Computed values

Calculations on a Si atom (bonded to 2 O at 1.63 to 1.77 Å and 2 C at 1.86 to 1.88 Å; 3.2 Å from the defect's centre; 0.7 Å into the 4H-SiC from the interface) at a Si vacancy (charge +1; spin moment 1 μB; 0.7 Å into the 4H-SiC from the interface) in a stack of 4H-SiC(11$\bar{2}$0) with an overlayer of SiO$_{2}$ with PBEsol ΔSCF on HSE06 geometries (remark: atoms' shifts narrowly missed their lab check; one small model of the interface; the mean of any spin-split line; includes a wider rearrangement of the stack; atoms move off their sites; the frozen core made Si's shifts 12% too large in test molecules) yield a Si 2p XPS chemical shift from the mean binding energy in the defect-free 4H-SiC interior of 2.03 eV.
With r2SCAN ΔSCF on HSE06 geometries, we obtain for a Si atom (bonded to 3 O at 1.62 to 1.65 Å and 1 C at 1.83 Å; bonded to the added C; 3.2 Å into the amorphous SiO2 from the interface) at a Si dangling bond (backed by three O) with added CH3 (charge 0; 2.8 Å into the amorphous SiO2 from the interface) in a stack of SiO$_{2}$ on (001) silicon (remark: atoms' shifts narrowly missed their lab check; one small model of the interface; the frozen core made Si's shifts 12% too large in test molecules) a change in the same atom's Si 2p binding energy on introducing the defect of -0.29 eV.